Formula  Space group  Theory  Result
Li2La8Si6O24(O2)  P3  r²SCAN  net moment 0.0 μB per atom
ScZrMnAl₃  P6₃mc, No. 186  r²SCAN  largest atomic moment 3.43 μB; magnetisation 0.00 T; size of the spin polarisation at Fermi level 0.00 %; lead of parallel spins over the best other order -38 meV per magnetic atom